Zr₂Ti₅NiSi₈ in Pm, monoclinic, neutral Zr-site vacancy (VZr) (5-fold site), supercell size: 32 atoms / r2SCAN+rVV10 / density of electronic states g(E) within roughly 0.4 eV on either side of the Fermi level: 0.542 states/eV per atom
Cd₃Zn₃Se₅Te in Cm, monoclinic, neutral Se-site vacancy (VSe) (site 5 of 5), supercell size: 36 atoms / r2SCAN+rVV10 / computed largest E_g near the Fermi energy: 1.599 eV / computed energy gap between occupied and unoccupied states: 1.599 eV
TiVMo₂N₄ (112̄0) surface in P6̄m2, hexagonal, 4.2 Å thin film / PET-OMat-S (machine-learned potential) / specific surface energy: 2.3 J m-2
W₃B₂ (101) surface in P4/mbm, tetragonal, 5.6 Å thin film / r2SCAN meta-GGA / mean nearest-neighbour distance: 2.117 Å / height difference between the highest and lowest nuclei in the film: 4.708 Å / minimum atomic pair distance r_min: 1.819 Å
AgInSeTe (112̄0) surface in R3m, rhombohedral, 8.9 Å thin film / DFT (PBEsol) / electron affinity (EA): 4.8 eV
Ca₂Y₃S₆ in C2/m, monoclinic, Cl dopant on a S site (ClS) (site 2 of 2), 1 in every 18 substituted / HSE06 hybrid DFT / ΔE_sub: 1.1 eV
YPt₂Si in Pnma, orthorhombic / v2-sregTM / density of electronic states g(E) within roughly 0.4 eV on either side of the Fermi level: 0.372 states/eV per atom
Mo₅B₂As in I4/mcm, tetragonal / HSE06 hybrid DFT / computed band gap E_g: 0.0 eV
β-TeI, neutral I-on-Te antisite (ITe) (3-fold site), iodine-rich, 24 atoms/cell / r2SCAN+D4+SOC (remark: doubtful: it includes the strain energy of another functional's geometry) / ΔE_f: 0.3 eV
MnSbSe₂Br (001) surface in Pnma, orthorhombic, 12.7 Å thin film / DFT (PBEsol) (remark: not the ground state) / net spin moment: 1.0 μB per atom
Ca₂FeIrO₆ in C2/m, monoclinic, neutral Fe-site vacancy (VFe), supercell size: 40 atoms / HISS (remark: not the ground state) / total spin magnetic moment of the cell: 26 μB / largest on-site spin moment: 4.210 μB
In₅GaAs₄Sb₂ in P3m1, trigonal, Ge dopant on an As site (GeAs) (site 1 of 4), 1 in every 12 substituted / HSE06 hybrid DFT (remark: doubtful: it includes the strain energy of another functional's geometry) / ΔE_sub: 1.3 eV
WCo₂Ni (100) surface in I4/mmm, tetragonal, 5.4 Å thin film / DFT (PBEsol) / WF: 4.9 eV
ordered Sn₀.₅Ge₁.₅C in P3m1, trigonal, neutral C-site vacancy (VC) (next to 1 Ge and 3 Sn), vs. pure elements, 24 atoms/cell / WC (remark: doubtful: it includes the strain energy of another functional's geometry) / ΔE_f: -1.1 eV
BaSr₂S₃ in C2/c, monoclinic / HSE12s / computed band gap E_g: 3.3 eV
YNiIn₂ (001) surface in Cmcm, orthorhombic, 3.6 Å thin film / HSE06 hybrid DFT / computed band gap E_g: 0.0 eV
ordered Mg₁.₅Zn₄.₅Al in Immm, orthorhombic / MACE-MPA-0 (machine-learned potential) / volume per atom: 17 Å^3/atom
HfGe₃Si₂N₈ in C2/m, monoclinic, As dopant on a N site (AsN) (next to 1 Ge, 1 Hf and 2 Si), 1 in every 16 substituted / DFT (PBEsol) / computed largest E_g near the Fermi energy: 0.451 eV / computed energy gap between occupied and unoccupied states: 0.451 eV
Ca₂Pd₃Sb₄ in I4/mmm, tetragonal, neutral Ca-site vacancy (VCa) (12-fold site), supercell size: 36 atoms / DFT (PBEsol) / density of electronic states g(E) within roughly 0.4 eV on either side of the Fermi level: 0.462 states/eV per atom
SnSSe in P6₃mc, hexagonal, 2D sheet, layer count 2 / PBE0@PBE (remark: doubtful) / electron affinity (EA): 5.1 eV
AgS₂ (001) surface in Pa3̄, cubic, 6.1 Å thin film / DFT (PBEsol) / WF: 5.2 eV
Sr₂ZnPAs (110) surface in Cmc2₁, orthorhombic, 8.2 Å thin film / HSE06 hybrid DFT / mean nearest-neighbour distance: 2.594 Å / height difference between the highest and lowest nuclei in the film: 8.450 Å / minimum atomic pair distance r_min: 2.291 Å
Y9Al3SO2 in P-3m1 / DFT (PBEsol) / density of electronic states g(E) within roughly 0.4 eV on either side of the Fermi level: 0.593 states/eV per atom / G_VRH: 47.15 GPa / VRH Young's modulus: 119.2 GPa / maximum zone-centre vibrational frequency of the computational cell: 436.4 cm-1 / energy relative to the composition-weighted average of Y₃AlO and Y₃AlS in their Pm3̄m forms: 6.920 meV per atom / Hill-averaged Poisson ratio: 0.264
In₃AlN₃P (010) surface in Cm, monoclinic, 3.6 Å thin film / PET-OMat-S (machine-learned potential) / specific surface energy: 1.1 J m-2